Simulation summary

According to r2SCAN meta-GGA, W3MoC4 (space group Imm2) has a V/N of 10.4 A^3/atom. At the r2SCAN meta-GGA level, Li7AlNb2O10 (space group P1) shows a V/N of 9.0 A^3/atom. According to r2SCAN meta-GGA, CuVO3 (space group C2/m) has a V/N of 11.8 A^3/atom. At the r²SCAN+rVV10 level, Y3O4 (space group P-3m1) shows a V/N of 17.2 A^3/atom. According to r²SCAN+D4, Bi2CdZnO4Cl2 (space group Pm) has a V/N of 18.1 A^3/atom. According to r2SCAN meta-GGA, PbHf6Ta2Sb4S24 (space group P-31m) has a V/N of 26.6 A^3/atom. At the HSE06 hybrid DFT level, SrGe3SiO9 (space group P3) shows a V/N of 12.4 A^3/atom. At the r2SCAN meta-GGA level, BaReO3 (space group Pm-3m) shows a V/N of 13.2 A^3/atom. At the r2SCAN meta-GGA level, Hf2N2Po (space group P4_2/nmc) shows a V/N of 19.8 A^3/atom. According to r2SCAN meta-GGA, Ca4RuO6 (space group R-3c) has a V/N of 12.7 A^3/atom. According to r2SCAN meta-GGA, Li12Al13O26 (space group P1) has a V/N of 8.1 A^3/atom. At the r2SCAN meta-GGA level, Ti5C4O2 (space group C2/m) shows a V/N of 10.7 A^3/atom.